DFT results

Q: What does PBEsol on HSE06 geometries give for an O vacancy with added 2 H (charge 0; 0.8 Å into the amorphous Al2O3 from the interface; nearest its centre are H at 0.7 Å, H at 1.2 Å and Al at 1.7 Å) in a stack of amorphous SiO2 with an amorphous Al2O3 overlayer (remark: atoms' shifts narrowly missed their lab check; one small model of the interface)?
A: The defect-induced Al 2p XPS binding energy shift in the initial-state approximation for the one atom of the lower-valued of 2 types located 3.5 Å from the center of the defect is 0.11 eV, the defect-induced chemical shift of the aluminum 2p binding energy (initial state, one atom, higher-valued of 2 environments at 3.5 Å from the defect centre) is 0.19 eV, the initial-state contribution to the defect-induced O 1s binding-energy shift of an atom 3.5 Å from the defect's center is -0.06 eV, the initial-state contribution to the defect-induced O 1s binding-energy shift of an atom 3.9 Å from the defect's center is 0.09 eV, the initial-state contribution to the defect-induced O 1s binding-energy shift of an atom 4.0 Å from the defect's center is 0.15 eV and the initial-state contribution to the defect-induced Al 2p binding-energy shift of an atom 4.1 Å from the defect's center is 0.11 eV.